First-principles data

Q: What does r2SCAN ΔSCF on r2SCAN+rVV10 geometries give for a surface Ru atom (bonded to H and 9 Ru; level with the adsorbate-free surface's top heavy atom; one of 2 alike) beside reacted MeSH (split into CH3S (on Ru) and H (on Ru)) on bare Ru(0001) slab (adsorbed at an areal density of 0.99/nm²) (remark: its lab check passed, but had no case like this; other products may be lower)?
A: The Ru 3d5/2 core-level binding energy (CLBE, Fermi-level reference, aligned to one measured peak) is 279.68 eV, the Ru 3d5/2 relative binding energy (substrate line set to zero) is -0.31 eV, the Ru 3d5/2 BE shift from the substrate line (initial-state part only) is -0.24 eV and the final-state term of ΔEB(Ru 3d5/2) relative to the substrate peak is -0.07 eV.